Calculated properties

OsS2 (osmium disulfide) [Pnnm, orthorhombic]
functional: HSE06
remark: with a line 82% as strong at 380 cm⁻¹
frequency of the strongest infrared line in HSE06: 334 cm⁻¹

Ca6SnS8 [Fm-3m]
functional: HSE06
remark: with a line 92% as strong at 210 cm⁻¹
frequency of the strongest infrared line in HSE06: 241 cm⁻¹

marcasite lithium superoxide [Pnnm, orthorhombic]
functional: HSE06
remark: with a line 87% as strong at 406 cm⁻¹
frequency of the strongest infrared line in HSE06: 295 cm⁻¹